First-principles data

At the r2SCAN level, As3 Ti4 (space group I-43d, #220) shows a density of 6.15 g/cm³, an energy above competing phases of 39 meV/atom, a cohesive energy of 4.90 eV/atom and a states at Fermi level of 0.84 per eV per atom.

According to r2SCAN, Cr1 Ra3 S5 (space group P63/mcm, #193) has a density of 6.11 g/cm³, an energy above competing phases of 76 meV/atom, a cohesive energy of 4.26 eV/atom and a states at Fermi level of 0.07 per eV per atom.

According to r2SCAN+rVV10, La2 Se1 Sn1 (space group R-3m, #166) has a density of 6.17 g/cm³, an energy above competing phases of 43 meV/atom, a cohesive energy of 5.23 eV/atom and a states at Fermi level of 0.30 per eV per atom.

At the r2SCAN level, delta-potassium hexafluoroaluminate shows a density of 2.75 g/cm³, an energy above competing phases of 18 meV/atom and a cohesive energy of 4.56 eV/atom.